Within r2SCAN+rVV10, the reaction AlH3(NMe3) → AlH2(NMe3)* + H* (AlH3(NMe3) = trihydrido(trimethylamine)aluminium) on clean (100) surface of TiN (1.16 nm² supercell) (remark: this method missed its lab check on barriers; its electronic state is in doubt) is found to have an activation barrier relative to the adsorbed state of 1.46 eV and a transition-state energy relative to the separated reactants of -0.66 eV. Within transition-state theory on ωB97M-V//r2SCAN+rVV10, (1,3-cyclohexadiene)(methylcyclopentadienyl)iridium adsorbed on a full inhibitor layer of (dimethylamino)trimethylsilane (bound by SiMe3(NMe2) + H* → SiC3H9* + C2H7N; 0.7 per nm²) on methylated amorphous SiO2 (a model of SiOCH), with 2.8 Si-CH3 and 1.4 OH per nm² (1.45 nm² cell, gas at 10 Pa) (remark: not checked against measurements; one patch of a glass that a learned potential made; the slab may have a lower form; with estimated vibrations) is found to have a log₁₀ of the equilibrium fractional surface coverage of the undissociated molecule at 250 °C, reactions excluded of -8.0. The reaction CCTBA → Co2(CO)5(C6H10)* + CO* (CCTBA = dicobalt hexacarbonyl tert-butylacetylene) at a full inhibitor layer of aniline (bound by aniline → C6H6N* + ½ H2; 1.9 per nm²) on Ru(0001) (clean surface) (1.57 nm² supercell, gas pressure 10 Pa) was studied in transition-state theory on optB88-vdW//r2SCAN+rVV10 (remark: not checked against measurements; from a constrained structure, not a true saddle; other bonds change too; the top may be a constrained point on the way into the layer; with estimated vibrations), where its log10 of the backward rate constant (s⁻¹) at 250 °C equals -11.5. Within transition-state theory on r2SCAN+rVV10, the reaction Si(OH)(OtBu)3 → Si(OtBu)3* + OH* (Si(OH)(OtBu)3 = tris(tert-butoxy)(hydroxy)silane) at a full inhibitor layer of butanethiol (bound by BuSH → C4H9S* + ½ H2; 6.1 per nm²), less one molecule per cell, on W(110) (clean surface) (1.48 nm² supercell, gas pressure 10 Pa) (remark: not checked against measurements; a surface atom is drawn up, over an unknown barrier; from a constrained structure, not a true saddle; its electronic state is in doubt; the reference layer relaxed to a lower form; with estimated vibrations) is found to have a log10(ν / s⁻¹) of the reaction out of the adsorbed state at 250 °C of 11.5 and a log10 of the rate constant from the adsorbed state in s⁻¹ at 250 °C of -58.8. Within r2SCAN+rVV10, bis(acetylacetonato)dicarbonylruthenium adsorbed on H-passivated Si(100)-2×1 with each dimer atom bonded to one H (2.36 nm² supercell) is found to have a change in surface dipole moment per simulation cell upon adsorption (positive when its positive end faces outward) of 0.45 e Å, a zero-point energy correction to the adsorption energy of 0.01 eV and a harmonic adsorption entropy at 250 °C and 1 bar of -206 J/(mol K). The reaction O-H* + Si3H8 → O-SiH(SiH3)2* + H2 on amorphous HfO2 with 6.7×10¹⁴ OH/cm² (1.19 nm² supercell) was studied in r2SCAN+rVV10 (remark: not checked against measurements; one patch of a glass that a learned potential made), where its adsorbed-product state energy with respect to the isolated reactants equals -1.30 eV, its reaction energy between isolated reactants and isolated products equals -1.19 eV and its gaseous product desorption energy equals 0.11 eV. The reaction [C4H9S]* + MoO2Cl2 → Cl* + [C4H9S]MoO2Cl at a full inhibitor layer of butanethiol (bound by BuSH → C4H9S* + ½ H2; 5.6 per nm²) on Cu(110) (clean surface) (1.08 nm² supercell) was studied in r2SCAN+rVV10 (remark: not checked against measurements), where its adsorbed-product state energy with respect to the isolated reactants equals -0.91 eV and its reaction energy between isolated reactants and isolated products equals 0.67 eV. The reaction N-H* + Ru(C6H6)(chd) → N-Ru(chd)(C6H6·H)* (Ru(C6H6)(chd) = (benzene)(1,3-cyclohexadiene)ruthenium) on (0001) surface of β-Si3N4 with 6.0 OH and 6.0 NH groups per square nanometre (1.50 nm² supercell, gas pressure 10 Pa) was studied in transition-state theory on HSE06-D3(BJ)//r2SCAN+rVV10 (remark: r2SCAN+rVV10 missed its lab check on sticking probabilities; a lower path may exist; a structure isn't fully relaxed; other bonds change too; the saddle may be that of another motion; the slab has a lower form; with estimated vibrations), where its log10 of the rate constant from the adsorbed state in s⁻¹ at 250 °C equals -17.6.